We ran PBE on Co2NiSi6 (I4/mmm, #139) (+2% uniaxial strain along [100], other dimensions held) and found that its DOS within ~0.2 eV of E_F is 0.262 states/eV per atom, its E_strain is 4.681 meV per atom and its stress along the uniaxial loading direction (positive for tension) is 5.439 GPa.

When B32 sodium thallide is calculated with PBEsol, the DOS within ~0.2 eV of E_F is 0.345 states/eV per atom and the mean Fermi speed is 7.022 10⁵ m/s.

We ran PBEsol on GeTiCSn (Pmm2, #25) and found that its DOS within ~0.2 eV of E_F is 0.588 states/eV per atom and its mean Fermi speed is 3.865 10⁵ m/s.

We ran PBEsol on AuLi3 (Pm-3m, #221) and found that its DOS within ~0.2 eV of E_F is 0.326 states/eV per atom, its Voigt–Reuss–Hill shear modulus is 17.02 GPa, its VRH-averaged elastic modulus E is 44.20 GPa, its single-crystal elastic constant C11 is 50.09 GPa, its single-crystal elastic constant C12 is 29.81 GPa and its single-crystal elastic constant C44 is 24.08 GPa.

When LaNi2B2C (I4/mmm) is calculated with PBE, the DOS within ~0.2 eV of E_F is 0.383 states/eV per atom.

When WVN2 (P6_3/mmc, #194) (+3.6% uniaxial strain along [11-20], other dimensions held) is calculated with PBE, the DOS within ~0.2 eV of E_F is 0.301 states/eV per atom, the E_strain is 22.78 meV per atom and the stress along the uniaxial loading direction (positive for tension) is 20.84 GPa.

When HfTa2ZrSi4 (Pmm2, #25) (+2% biaxial strain in the (001) plane, other dimensions held) is calculated with PBE, the DOS within ~0.2 eV of E_F is 0.446 states/eV per atom and the average in-plane normal stress (+ tensile, − compressive) is 6.508 GPa.

When HfVB2 (Pmn21) is calculated with r2SCAN, the DOS within ~0.2 eV of E_F is 0.393 states/eV per atom.